First-principles data

HSE06 run on cubic Ag5 La1 in No. 216 (remark: doubtful: it includes the strain energy of another functional's geometry) finished: E_f = -0.20 eV atom⁻¹
HSE06 run on rhombohedral Ge4 Se4 Sn1 Te1 in No. 160, -1.5% biaxial strain in the (0001) plane finished: strain energy Es = 3.030 meV per atom, half-trace of the in-plane stress tensor (compression negative) = -1.273 GPa
GFN1-xTB (tight binding) run on SnSi7 in P-4m2, +2.4% biaxial strain in the (001) plane, other dimensions held finished: computed electronic band gap = 0.30 eV
r2SCAN run on Sc2AlN3 in I4/mmm (remark: without LO-TO splitting) finished: highest Γ-point phonon frequency = 740 cm^-1
PBEsol run on cubic Ga1 Nb1 Pt1 in No. 216, +2% uniaxial strain along [001] finished: mean atomic volume = 18.0 A^3/atom
PBEsol run on orthorhombic Cu2 S2 Sn1 Te2 Zn1 in No. 42 finished: bulk modulus B0 = 64 GPa
SevenNet-0 (machine-learned potential) run on tetragonal Al4 Ru2 Sc3 Ti3 in No. 139 finished: shear sound speed (polycrystalline) = 2.222 km/s, ΘD (elastic) = 290.5 K
TM run on chalcopyrite BeGeN2, +1.6% biaxial strain in the (100) plane finished: mean atomic volume = 9.4 A^3/atom
SevenNet-0 (machine-learned potential) run on hexagonal Ag2 Bi1 Ni3 in No. 187 (remark: without LO-TO splitting) finished: highest Γ-point phonon frequency = 218 cm^-1
HISS run on Ti2PdNiZn2In2 in P-4m2, on the lattice of Zr2PdNiZn2In2 finished: computed electronic band gap = 0.00 eV
optB88-vdW run on cubic Na1 P1 Sr1 in No. 216 finished: softest optical mode frequency at q = 0 (negative if unstable) = 172.6 cm^-1
HISS run on monoclinic As8 Ca3 Ga4 Sr3 in No. 5 finished: hole conductivity effective mass (directional harmonic mean) = 0.266 m_e, energy of mixing ΔE_mix (reference states: Ca3Ga2As4 and Sr3Ga2As4, both in space group C2/c) = 5.681 meV per atom
r2SCAN run on trigonal Na6 O1 Se2 in No. 164 finished: softest optical mode frequency at q = 0 (negative if unstable) = -60.38 cm^-1, mean high-frequency relative permittivity = 3.858, n_avg (long-wavelength limit, mean over directions) = 1.964, extraordinary minus ordinary refractive index = 0.024
r2SCAN run on orthorhombic Cd2 Ga1 Na1 Se4 in No. 31 finished: hole conductivity effective mass (directional harmonic mean) = 0.457 m_e, highest phonon frequency at q = 0 for the cell used in the calculation = 254.7 cm^-1
WC run on cubic Au1 Ca2 Ga1 in No. 225 finished: mean atomic volume = 23.3 A^3/atom
r2SCAN run on BaSr3Au2O4I2 in Cm finished: static dielectric constant = 8.3
r2SCAN run on tetragonal Ti1 Zn1 Zr4 in No. 123 (remark: doubtful) finished: phonon-limited in-plane resistivity ρab at 300 K = 79.43 μΩ·cm, c-axis electron-phonon resistivity at 300 K = 184.3 μΩ·cm, electron-phonon coupling constant λ = 2.080, electron mean free path (EMFP) at 300 K = 1.441 nm
PBEsol run on tetragonal Ge3 Lu1 Pt1 in No. 107 finished: electronic DOS in a window of about ±0.2 eV centered on the Fermi energy = 0.310 states/eV per atom, isotropically averaged Drude plasma energy = 4.949 eV, unscreened plasma energy in the basal plane = 5.625 eV, bare c-axis plasma frequency ωp,c = 3.193 eV, orientationally averaged ρλ figure of merit = 15.93 10⁻¹⁶ Ω m², ρλ perpendicular to the c-axis = 12.89 10⁻¹⁶ Ω m²
HSE12s run on tetragonal Nb2 Ni2 Ru1 Ti1 in No. 139 finished: mean atomic volume = 14.1 A^3/atom
r2SCAN+D3(BJ) run on monoclinic Ge1 Hf2 S4 Se2 in No. 8 finished: E_f = -1.21 eV atom⁻¹
SevenNet-0 (machine-learned potential) run on Au3Mn2 in I4/mmm (remark: not the ground state) finished: mean atomic volume = 17.0 A^3/atom
HSE12s run on tetragonal Mg1 Pd2 Pt1 in No. 123, +2% biaxial strain in the (001) plane, other dimensions held finished: electronic DOS in a window of about ±0.2 eV centered on the Fermi energy = 0.559 states/eV per atom, mean Fermi speed = 5.605 10⁵ m/s, strain energy Es = 11.26 meV per atom, half-trace of the in-plane stress tensor (compression negative) = 5.625 GPa
HSE06 run on cubic Au1 Cl3 K4 in No. 221 finished: mean atomic volume = 34.0 A^3/atom
r2SCAN run on tetragonal C1 Ga1 La1 Ti2 in No. 123 (remark: doubtful: the cells may be in different spin or electronic states, so their differences needn't come from the stated change) finished: electronic DOS in a window of about ±0.2 eV centered on the Fermi energy = 0.676 states/eV per atom